DFT results

[r²SCAN, from the optical spectrum] Ti₅Ru in P4/mmm: plasma frequency ω_p of the free electrons = 3.68 eV
[r²SCAN] Cu₂SiTe₂S in Cmc2₁: highest principal lattice thermal conductivity (LTC) at 300 K from an r2SCAN phonon BTE calculation = 4.59 W/(m K)
[r²SCAN+rVV10] La₃Co₂TlSn₆ in Cmmm: average volume per atom = 24.5 Å3/atom
[Boltzmann equation in r²SCAN, with In's mass set to 45] Sc4In2O9 in P-3c1, temperature: 300, mass of: In, mass: 45.0: r2SCAN Boltzmann-transport lattice thermal conductivity κ_lat at 300 K, averaged over x, y and z, with the mass of one element artificially changed = 13.78 W/(m K), phonon thermal conductivity κ_ph in the highest-κ direction at 300 K, from the Boltzmann equation with r2SCAN and a modified mass for one element = 14.01 W/(m K), lattice thermal conductivity along the least conductive direction at 300 K (BTE, r2SCAN, one element's atomic mass modified) = 13.66 W/(m K), r2SCAN-BTE phonon thermal conductivity anisotropy factor (highest/lowest direction) at 300 K after changing the atomic mass of one element = 1.03, r2SCAN BTE isotope-pure κ_ph at T = 300 K, averaged over directions, with one element assigned a different mass = 13.86 W/(m K), mean relative phonon linewidth at 300 K (BTE, r2SCAN, one element's mass changed) = 1.44 %
[r²SCAN] Cu₂ZnSiSe₂S₂ in Pc, (101̄) facet: surface energy σ = 0.48 J/m2
[r²SCAN] CuAu-I ordered InGaAs₂ in P4̄m2, (001) facet: surface energy σ = 0.77 J/m2
[r²SCAN] GePN₃ in P2₁, temperature: 900: highest principal lattice thermal conductivity (LTC) at 900 K from an r2SCAN phonon BTE calculation = 16.75 W/(m K), average lattice thermal conductivity κ_L at 900 K without isotope scattering (Boltzmann transport equation, r2SCAN) = 15.11 W/(m K), r2SCAN BTE 4ph share of heat-carrying phonon scattering at T = 900 K = 10.4 %, phonon MFP at 50% of cumulative κ_L at 900 K from the Boltzmann transport equation with r2SCAN = 77.6 nm, κ_L along a at 900 K (BTE, r2SCAN) = 14.54 W/(m K), b-axis κ_l at T = 900 K obtained by solving the BTE with the r²SCAN functional = 16.75 W/(m K)
[GGA-PBEsol] PrRu₃B₂ in P6/mmm: square-wire resistivity ρ (w = 8 nm, T = 300 K) = 28.1 uOhm cm